With r2SCAN with the RPA's correction, we obtain for a neutral Pt vacancy in HoPt3 (Pm-3m) a V_Pt formation energy (RPA-corrected) of 1.95 eV. With r2SCAN with the RPA's correction, we obtain for a neutral platinum monovacancy (VPt) in orthorhombic Pt2Ti (Immm, orthorhombic) a V_Pt formation energy (RPA-corrected) of 2.38 eV. With r2SCAN with the RPA's correction, we obtain for a neutral platinum monovacancy (VPt) in hexagonal Al2BaPt3 (P6/mmm, hexagonal) a V_Pt formation energy (RPA-corrected) of 2.38 eV. With r2SCAN with the RPA's correction, we obtain for a neutral platinum monovacancy (VPt) in hexagonal Ga2LaPt3 (P6/mmm, hexagonal) a V_Pt formation energy (RPA-corrected) of 2.06 eV.